Calculated properties

- dissociation of adsorbed BH2 into adsorbed BH and H on Ru(10-11): harmonic transition-state theory on rev-vdW-DF2 (remark: this method missed its lab check on barriers) decadic logarithm of the forward rate coefficient in s⁻¹ at 200 °C 12.3, decadic logarithm of the forward rate coefficient in s⁻¹ at 300 °C 12.5, decadic logarithm of the forward rate coefficient in s⁻¹ at 400 °C 12.6, common logarithm of the rate constant of the back reaction in s⁻¹ per site, at 300 °C and unit coverages 8.9
- SiMe2(NMe2)2 adsorbed on diamond(100)-(2×1), with one H on each dimer atom, coverage 0.99 per nm², intact: r²SCAN+rVV10 deformation energy of the surface 0.00 eV, distortion energy of the adsorbate, E_dist,ads 0.06 eV, interaction energy of the deformed adsorbate and surface -0.56 eV, adsorption energy contribution from nonlocal vdW correlation -0.47 eV
- gaseous IrHF5: PBE0-D3(BJ) dipole moment of the molecule, μ 1.94 D, E_HOMO -10.87 eV, theoretical H-L gap 3.97 eV, zero-point vibrational energy 52.1 kJ/mol, standard absolute molar entropy, 298 K 364 J/(mol K), harmonic IR peak position of the most intense band 702 cm^-1
- amorphous InZnO_x (In/Zn = 1/2), Zn atom (bonded to 4 O and 1 H; to 4 O without the defect; 1.84 Å from the defect) at interstitial H (charge -1; as H on metal; nearest metals Zn at 1.6 Å, Zn at 1.8 Å, Zn at 2.3 Å, Zn at 3.1 Å and In at 3.3 Å): LAK on r²SCAN geometries (remark: such values missed their lab check; a learned potential made the glass; usually not the lowest form at this charge; includes a lasting rearrangement of the glass) ⁶⁷Zn quadrupolar coupling constant C_Q 20.5 MHz
- free-standing (-111) slab of monoclinic (P21/c) HfO2 with 6 cation layers, bare, doped with 2 Lu for Hf and 1 O vacancy per 44 Å² cell, dopants in the middle layers: one-shot HSE06 on r²SCAN+rVV10 orbitals and geometries (remark: not checked against measurements; the k-mesh can miss a band edge; 4f levels left out) ionization energy of the surface with the higher vacuum level 7.60 eV, E_vac − E_VBM at the surface with the lower E_vac 7.49 eV, E_EA on the high-vacuum-level side of the film 2.65 eV, χ (surface with lower E_vac) 2.54 eV, theoretical bandgap (counting any surface states) 4.95 eV
- clean (110) facet of Mo, reaction HfCl4 → HfCl3* + Cl* at a full inhibitor layer of pyridine (bound by pyridine → C5H4N* + ½ H2; 4.6 per nm²), less one molecule per cell,, 1.54 nm² cell: r²SCAN+rVV10 (remark: not checked against measurements; an unconfirmed saddle; the inhibitors move aside, over an unknown barrier) transition-state energy relative to the separated reactants -0.85 eV, activation energy from the adsorbed state 0.64 eV, ΔE_TS = E_TS(with inhibitor) − E_TS(without inhibitor), best site on each surface 2.33 eV
- Al2O3 (amorphous, 7.2 surface OH per nm²), O atom (bonded to C and Hf, and to Al of the surface; O-C 1.42 Å, O-Hf 2.23 Å, O-surface Al 1.78 Å) of intact adsorbed Hf(OMe)4, coverage 0.90 per nm²: r²SCAN+rVV10 (remark: one small patch, and a learned potential made the glass; the surface is metastable, as it has a lower form; partly dissociated, with a bond stretched by over 18%; a bond of the surface opens) vertical offset Δz from the highest non-H atom of the pre-adsorption surface -0.3 Å
- unimolecular decomposition of WO2(NH2)(g) to WO(NH2)(g) and O(g): B2GP-PLYP-D3(BJ)//ωB97X-D3(BJ) (remark: not checked against measurements) bond cleavage energy at 0 K 7.67 eV
- intact Si–O bond near the amorphous HfO2/amorphous SiO2 interface, 1.3 Å into the amorphous SiO2 from interface 1, total charge 0, reaction: Si-O + H2 → Si-H + H-O: RPBE + transition-state theory with a kT/h prefactor (remark: one path at one site in one model; the products have a lower arrangement; not checked against measurements) log10 of the ZPE-corrected reverse rate constant in s⁻¹ at 125 °C 2.0, log10 of the ZPE-corrected reverse rate constant in s⁻¹ at 400 °C 6.7
- gas-phase dissociation SiMe3Et → SiMe2Et + CH3: r²SCAN-D4//ωB97X-D3(BJ) (remark: not checked against measurements) bond cleavage energy at 0 K 3.62 eV
- gaseous 2,3-dimethyl-1,3-butadiene (dmbd), C atom (bonded to 3 H and C; one of 2 alike), isolated molecule: r²SCAN ΔSCF on r²SCAN+rVV10 geometries C 1s CEBE (vs. vacuum, calibrated to one measured line) 290.62 eV, C 1s CLS relative to C coordinated to 4 H in an isolated CH4 molecule -0.22 eV, ΔBE_initial(C 1s) vs. C bonded to 4 H in CH4(g) 0.40 eV, final-state component ΔE_final of the C 1s shift from C bonded to 4 H in CH4 gas -0.62 eV
- GaAs (F-43m) with Bi replacing 1.56% of the As atoms (3.4×10²⁰ cm⁻³), periodic array of neutral dopants, at the undoped r2SCAN lattice, no spin-orbit coupling: TASK on r²SCAN geometries (remark: not checked against measurements) CB velocity ratio (doped/undoped, corrected for zone folding, at the E_F expected for 1 e⁻ per dopant) 1, unfolded conduction band (CB) weight at the Fermi level for an electron density equal to the dopant density 99 %, fraction of conduction-band weight on bismuth at the level one electron per dopant would fill to 0.3 %, projected weight of the undoped conduction band on the atom to be replaced, at the level one electron per dopant would reach 0.6 %
- antiparallel WS2-on-MoS2 heterobilayer with AbA CbC stacking, sites lettered from the bottom, anions in capitals, strained to a common lattice, doped by two symmetric gates, carriers at 300 K, atoms held fixed: DFT (LDA) (remark: not checked against measurements) electronic free energy relative to AbA BaB stacking with 3×10¹³ holes per cm² 28.47 meV per unit cell, electronic free energy relative to AbA BaB stacking with 1×10¹³ holes per cm² 27.95 meV per unit cell, electronic free energy relative to AbA BaB stacking with 0.3×10¹³ holes per cm² 27.69 meV per unit cell, electronic free energy relative to AbA BaB stacking with no carriers 27.58 meV per unit cell, electronic free energy relative to AbA BaB stacking with 0.3×10¹³ electrons per cm² 27.71 meV per unit cell, electronic free energy relative to AbA BaB stacking with 1×10¹³ electrons per cm² 28.02 meV per unit cell
- a-In–Ga–Zn–O with cation ratio In:Ga:Zn = 5:1:6, H atom (neighbours In at 1.81 Å (which has 4 O), In at 2.08 Å (5 O), In at 2.21 Å (3 O); nearest O at 2.47 and 2.63 Å) at an O vacancy holding one H (charge -1; as H on metal; the missing O was bonded to 3 In; nearest metals In at 1.9 Å, In at 2.2 Å, In at 2.4 Å, In at 2.5 Å and Ga at 3.6 Å): DFT-r2SCAN (remark: such values missed their lab check, which had only other elements; a learned potential made the glass; it may ionize in a larger cell; metals trap two of the electrons, and in HSE06 such forms are almost never as stable as charge +1; includes a lasting rearrangement of the glass) ²H quadrupolar coupling constant (C_Q) 0.054 MHz, EFG asymmetry parameter η 0.47
- NH3 adsorbed on bare monoclinic WO3(001), coverage 0.92 per nm², intact: r²SCAN+rVV10 E_ads (negative for stable adsorption) -1.58 eV
- the reaction CH2NH* → CH2N* + H* on N/Ti-terminated TiN(100): rev-vdW-DF2 (remark: not checked against measurements) ΔE of reaction with adsorbates at infinite separation 0.72 eV